Simulation summary

| crystal | case | theory | remark | shortest bond length Ru-Ru [Å] | longest bond length Ru-Ru [Å] | bond length Ru-Cl (to the adsorbate) [Å] |
|---|---|---|---|---|---|---|
| bare (0001)-oriented ruthenium surface | surface Ru atom (bonded to 9 Ru, and to Cl of the adsorbate; level with the adsorbate-free surface's top heavy atom; one of 4 alike) beside intact adsorbed MoO2Cl2, θ = 0.99 nm⁻² | r2SCAN+rVV10 | partly dissociated, with a bond stretched by over 18%; at best metastable, as a reacted form is lower | 2.57 | 2.75 | 2.59 |